Crystal; Symmetry; Functional; Result
Y₂Si₃O₉; P6₃/mcm, #193; DD-r²SCANH with spin-orbit coupling; calculated VBM–CBM gap 8.27 eV
h-barium titanate; -; HSE06 hybrid DFT; magnetic moment 0.00 Bohr magnetons per atom